[DFT (r2SCAN)] Mg₃RuPd₂InGe₂ (No. 38): calculated band gap = 0.0 eV
[HSE06@PBE] scheelite-type NaO₄I, +0.5% isotropic strain within the (001) plane: calculated band gap = 3.9 eV